Calculated properties

Calculations on C₂H₂₄Co₂N₂₂O₈ (space group P-1, triclinic) with r2SCAN+rVV10 yield a calculated smallest direct band-gap energy Eg,dir of 2.24 eV.